Calculated properties

* GaSc5N6 [P-6m2], +3% uniaxial strain along [0001], other dimensions held: DFT-PBEsol conduction-band effective mass 0.54 m_e
* MgCr2O4 [I41/amd], +1% biaxial strain in the (001) plane: mBJ (remark: doubtful) conduction-band effective mass 1.94 m_e